Calculated properties

orthorhombic MnRuLaSi2 (F222); PBEsol+DMFT; long-time d-shell moment in the paramagnet (maximum over sites) 2.838 μ_B; max. instantaneous d moment 3.174 μ_B